Computed values

[PBE0] orthorhombic ZnGaNO (Pca21, #29): refractive index at 589 nm = 2.056, refractive index at 193 nm = 2.237, imaginary part of the refractive index at 193 nm = 0.353
[r²SCAN] cubic ScHfIn4 (F-43m, #216) (remark: doubtful: two programs disagree under PBEsol): refractive index at 589 nm = 4.028
[PBEsol] tetragonal GeMg4O5 (I4/mmm, #139), at 15 GPa: refractive index at 589 nm = 2.037, refractive index at 193 nm = 2.350, imaginary part of the refractive index at 193 nm = 0.736
[PBEsol] tetragonal Ag3Sn2Sb (P4/mmm, #123), on the lattice of Cu3Sn2Sb (remark: doubtful): refractive index at 589 nm = 2.170
[PBEsol] cubic Ga4SbBi3 (P-43m, #215) (remark: doubtful): refractive index at 589 nm = 3.535
[v2-sregTM] tetragonal Cd2Sn2STe3 (P4mm, #99) (remark: doubtful): refractive index at 589 nm = 4.181, imaginary part of the refractive index at 589 nm = 2.497
[PBEsol] tetragonal AuGaS2 (I-42d, #122) (remark: doubtful: two programs disagree under PBEsol): refractive index at 589 nm = 3.308, imaginary part of the refractive index at 589 nm = 1.235, imaginary part of the refractive index at 193 nm = 1.703
[MS-B86bl] tetragonal MgCuSTe (P4/mmm, #123), at 1.5 GPa: refractive index at 589 nm = 1.755, imaginary part of the refractive index at 589 nm = 0.828, refractive index at 193 nm = 2.137, imaginary part of the refractive index at 193 nm = 1.791
[HSE06+D3(BJ)] rhombohedral Hf2PtS6 (R-3, #148), at 2 GPa (remark: doubtful): refractive index at 589 nm = 3.824, imaginary part of the refractive index at 589 nm = 0.013
[r²SCAN] tetragonal Ta2MoWCo8 (P-4m2, #115): refractive index at 589 nm = 2.587, refractive index at 193 nm = 1.318
[PBEsol] monoclinic AgCu2S2O10 (C2/m, #12): refractive index at 589 nm = 1.051, imaginary part of the refractive index at 589 nm = 0.700, refractive index at 193 nm = 2.056, imaginary part of the refractive index at 193 nm = 0.183
[MVS] tetragonal Sr2Au10AlGa (P-4m2, #115) (remark: doubtful): refractive index at 589 nm = 1.904, imaginary part of the refractive index at 589 nm = 4.046